DFT results

Calculations on a free-standing Hf$_{0.5}$Zr$_{0.5}$O$_2$ slab (parent phase: polar orthorhombic Pca21, orientation: (100), cation layers: 4) (spontaneous polarization along c, Hf/Zr/Hf/Zr plane sequence, top and bottom surfaces each with 2 H$_2$O added per 26 Å²) with r2SCAN on r2SCAN+rVV10 geometries (remark: not checked against measurements) yield an energy measured from the monoclinic (P21/c) bulk and a reservoir of free H$_2$O at 0 K of 8.0 meV per cation.

Calculations on a free-standing (100) slab of tetragonal (P42/nmc) ZrO$_2$ with 8 cation layers (indexed with a = 3.6 Å, b = 3.6 Å, c = 5.2 Å, coverage of 3 H$_2$O per 37 Å² on each surface) with one-shot HSE06 on r2SCAN+rVV10 orbitals and geometries (remark: not checked against measurements; it may have no barrier to the lower form; only metastable) yield an energy measured from the monoclinic (P21/c) bulk and a reservoir of free H$_2$O at 0 K of 58.5 meV per cation.

With PBEsol on r2SCAN+rVV10 geometries, we obtain for a free-standing HfO$_2$ slab (parent phase: polar orthorhombic Pca21, orientation: (010), cation layers: 2) (polarization along c, H$_2$O adsorbed on both sides, 2 per side per 26 Å² surface cell) (remark: not checked against measurements) an energy measured from the monoclinic (P21/c) bulk and a reservoir of free H$_2$O at 0 K of -88.3 meV per cation.